Crystal & Symmetry & Case & Theory & Remark & Result \\
\hline
VSnS$_{3}$Te & P3m1, trigonal & neutral vanadium vacancy ($\mathrm{Vac_{V}}$), 24 atoms per supercell, pure elements as reference & LDA & doubtful: it includes the strain energy of another functional's geometry & formation enthalpy 2.61 eV \\
Mg2C & Fm-3m & Se substituting for C, 1 in 16 & BLYP & doubtful: the moment doesn't fit the electron count, so bands are partly filled on this k-mesh & calculated largest E$_{g}$ near the Fermi energy 0.821 eV; calculated HOMO-LUMO energy gap ΔE$_{HL}$ 0.000 eV \\